Simulation summary

Q: What does DFT (r2SCAN) give for an extra K atom in amorphous Si2N2O (charge +1, mean over cells' lowest sites) (remark: a learned potential made the glass; the guest binds to a flaw of the glass in some cells)?
A: The Bader charge on the K atom is 0.87 e and the total spin magnetic moment is 0 μB.

Q: What does r2SCAN+rVV10 give for lone potassium adatom on suspended monolayer 1H-WS2 with one W and three of its coordinating S atoms missing, cut from the upper surface (relaxed adsorption configuration, approached from below)?
A: The Bader charge on the K atom is 0.88 e, the Hirshfeld-partitioned spin magnetization on K is 0.01 μB, the total spin magnetic moment is 1 μB, the r_min(K–S) is 3.29 Å and the r_min(K–W) is 3.71 Å.

Q: What does DFT (r2SCAN) give for K_i in amorphous Si4O5N2 (charge q = +1, average of all cells) (remark: a learned potential made the glass)?
A: The Bader charge of K at the migration saddle point is 0.84 e, the saddle-point net spin moment for migration is 0 μB, the nearest-neighbour distance of K at the migration saddle point is 2.35 Å and the strain energy of the amorphous host at the migration saddle point is 0.71 eV.

Task: estimate the r2SCAN+rVV10 result for K/1T-SnS2 monolayer with one upper-face S monovacancy (one K atom, no substrate) (in its adsorbed configuration, reached from the upper face).
Answer: Bader charge on the K atom 0.89 e, Hirshfeld-partitioned spin magnetization on K 0.01 μB, total spin magnetic moment 1 μB, r_min(K–S) 3.20 Å and r_min(K–Sn) 3.69 Å

Task: estimate the r2SCAN+rVV10 result for one K atom on free-standing monolayer 1H-MoS2 with three empty S columns about one ring (where it lands).
Answer: Bader charge on the K atom 0.88 e, Hirshfeld-partitioned spin magnetization on K 0.00 μB, total spin magnetic moment 1 μB, r_min(K–S) 3.35 Å and r_min(K–Mo) 3.63 Å

Q: What does r2SCAN+rVV10 give for isolated K atom on substrate-free 1T-HfSe2 single layer with a cross-layer Se vacancy pair on nearest-neighbour top and bottom sites (adatom at its binding site)?
A: The Bader charge on the K atom is 0.87 e, the Hirshfeld-partitioned spin magnetization on K is 0.04 μB, the total spin magnetic moment is 1 μB, the r_min(K–Se) is 3.45 Å and the r_min(K–Hf) is 3.83 Å.

Task: estimate the DFT (r2SCAN) result for an extra K atom in amorphous CaMgSi2O6 (charge 0, mean over cells) (remark: a learned potential made the glass; charge or spin leaves the guest in some cells).
Answer: Bader charge of K at the migration saddle point 0.81 e, saddle-point net spin moment for migration 1 μB, nearest-neighbour distance of K at the migration saddle point 2.38 Å and strain energy of the amorphous host at the migration saddle point 2.62 eV

Q: What does DFT (r2SCAN) give for K_i in amorphous InGaZnO4 (charge q = +1, average of all cells) (remark: a learned potential made the glass)?
A: The atoms-in-molecules charge of K in the pre-migration state is 0.83 e, the total spin moment at the initial state (IS) of the hop is 0 μB, the nearest-neighbour distance of K in the initial state of migration is 2.52 Å and the E_strain of the glass (initial state of migration) is 1.18 eV.

Q: What does DFT (r2SCAN) give for K_i in amorphous ZrO2 (charge state +1, ground-state site in each structural model, averaged over models) (remark: a learned potential made the glass)?
A: The Bader charge on the K atom is 0.80 e and the total spin magnetic moment is 0 μB.

Task: estimate the DFT (r2SCAN) result for K_i in amorphous AlN (charge q = +1, average of all cells) (remark: a learned potential made the glass).
Answer: atoms-in-molecules charge of K in the pre-migration state 0.73 e, total spin moment at the initial state (IS) of the hop 0 μB, nearest-neighbour distance of K in the initial state of migration 2.52 Å and E_strain of the glass (initial state of migration) 1.45 eV